In2O3 [Pbcn], -1.5% (010) biaxial strain by optB88-vdW → calculated smallest direct gap 1.092 eV [measured: unstrained In2O3 (Ia-3): optical gap = 3.7 eV]
Pb3ZnS2Se2 [R3m], on the lattice of Pb3CdS2Se2 by revM11 → calculated smallest direct gap 5.804 eV
ScAcTeO6 [P312], under uniaxial strain of -1% in the [0001] direction by r2SCANh → calculated smallest direct gap 4.632 eV, energy relative to the unstrained cell 0.535 meV/atom, uniaxial stress, positive in tension -1.162 GPa
ZrHfN2O [I4mm] by hybrid DFT (HSE06) → calculated smallest direct gap 2.994 eV
SnSi7 [Amm2], under uniaxial strain of +2.25% in the [001] direction by hybrid DFT (HSE06) → calculated smallest direct gap 0.975 eV
CaTlAlS4 [Cmcm], on the lattice of CaInAlS4 by mTASK → calculated smallest direct gap 1.935 eV
rock-salt MgSe [Fm-3m] by PBEsol+D4 → calculated smallest direct gap 2.641 eV [measured: MgSe (zinc blende, F-43m): band gap = 4.05 eV (300 K)]
BeMg2S3 [Cc], [010]–[001] shear strain: +1.5% by PBEsol0 → calculated smallest direct gap 5.182 eV
MoN2 [P-6m2], under an applied pressure of 2.5 GPa by hybrid DFT (HSE06) → calculated smallest direct gap 1.794 eV
α-V2Zn2O7, [010]–[100] shear strain: +2.25% by vdW-DF3-opt1 → calculated smallest direct gap 2.551 eV
ScLuSe2BrCl [Pmm2] by r2SCAN+D3(BJ) → calculated smallest direct gap 2.013 eV
BiTaO5 [C2/c] by vdW-DF → calculated smallest direct gap 0.580 eV